Simulation summary

As2Se3 in R-3m, sheet, 2 layers by LDA → ionization potential (IP) 5.12 eV